Calculated properties

Compound	Symmetry	Case	Method	Remark	Electron band mass [m0]
monoclinic ZrHf2S4Se2	Cm	sheet, layer count 1	HSE06+D3	doubtful	0.41
PbSnSSe	Cm	-	GGA-PBEsol	doubtful	0.19
monoclinic TaOI2	C2/m	sheet, layer count 1	rVV10	doubtful	0.79
monoclinic Ga2SSe2	Cm	-	optPBE-vdW	-	0.17